Within PBEsol, Al1 La2 S6 Ti1 (space group No. 123) is found to have an E_f of -1.55 eV atom⁻¹.